DFT results

Task: estimate the r²SCAN with HSE06 band edges result for an O self-interstitial in Ba2Bi2O7 in Imma.
Answer: transition level below conduction band (+1/0) 0.41 eV

Task: estimate the r²SCAN with HSE06 band edges result for O-site Cl in Ba2WO3F4 in Cc (site 4a: 0.06 0.41 0.18).
Answer: transition level below conduction band (0/-1) 0.27 eV

Task: estimate the r²SCAN with HSE06 band edges result for O-site Cl in Mg3Nb2O8 in Cmce (8f site at (0, 0.0, 0.24)) (remark: further charges may be stable).
Answer: transition level below conduction band (+1/0) 1.23 eV

Task: estimate the HSE06 result for Al-site Ta in melt-quenched amorphous Al–N (50 at.% Al and 50 at.% N) (mean of the individual site values) (remark: this method failed its lab check in oxides; a learned potential made the glass).
Answer: transition level below conduction band (0/-1) 0.33 eV

Q: What does r²SCAN with HSE06 band edges give for Sc-site Fe in thortveitite-type Sc2Ge2O7 (remark: further charges may be stable; The perfect crystal gains by a distortion that a defect or a carrier set off in another calculation, so it is probably unstable at 0 K, and these numbers are for the undistorted form)?
A: The transition level below conduction band (-1/-3) is 0.07 eV.

Task: estimate the r²SCAN with HSE06 band edges result for C on O's site in BaTiO3 in C2221 (site 8c at 0.0 0.16 0.92).
Answer: transition level below conduction band (+4/+2) 1.15 eV

Q: What does HSE06 give for Y-site Zr in xenotime YPO4?
A: The transition level below conduction band (0/-1) is 0.61 eV.

Task: estimate the r²SCAN with HSE06 band edges result for Ba-site La in BaCa(CO3)2 in P21/m.
Answer: transition level below conduction band (-2/-3) 0.33 eV

Q: What does DD-RSH-CAM give for an O vacancy in tetragonal perovskite PbTiO3 (site 1b, x/a = 0.5, y/b = 0.5, z/c = 0.84) (remark: further charges may be stable)?
A: The transition level below conduction band (+2/+1) is 1.48 eV and the transition level below conduction band (+1/0) is 0.72 eV.

Task: estimate the r²SCAN with HSE06 band edges result for an O self-interstitial in monoclinic ZrO2.
Answer: transition level below conduction band (+2/+1) 4.35 eV

Task: estimate the r²SCAN with HSE06 band edges result for Ba-site La in Ba2TmNbO6 in Fm-3m (remark: further charges may be stable; 4f levels left out).
Answer: transition level below conduction band (+1/0) 0.39 eV

Task: estimate the HSE06 result for Nb on Ti's site in La2TiO5 in Pnma.
Answer: transition level below conduction band (0/-1) 0.58 eV

Task: estimate the r²SCAN with HSE06 band edges result for a Ga self-interstitial in InGa7O12 in P-1 (remark: further charges may be stable).
Answer: transition level below conduction band (+3/+1) 0.33 eV

Task: estimate the r²SCAN+rVV10 with HSE06 band edges result for a Pd self-interstitial in PdSeO3 in P21/m.
Answer: transition level below conduction band (0/-1) 0.33 eV, transition level above valence band (-1/-2) 2.78 eV and transition level below conduction band (-1/-2) 0.06 eV

Q: What does r²SCAN with HSE06 band edges give for Cr on Y's site in hexagonal Y2O2S in P-3m1?
A: The transition level below conduction band (-1/-2) is 0.18 eV.

Task: estimate the r²SCAN with HSE06 band edges result for a vanadium self-interstitial in InVO4-V (remark: further charges may be stable).
Answer: transition level below conduction band (+5/+4) 1.13 eV, transition level below conduction band (+4/+3) 1.01 eV and transition level below conduction band (+3/+2) 0.80 eV